We ran PET-OMat-S (machine-learned potential) on GaPdSc (#189) and found that its lowest optical-branch frequency at the BZ center (negative for an imaginary mode) is 96.43 cm⁻¹.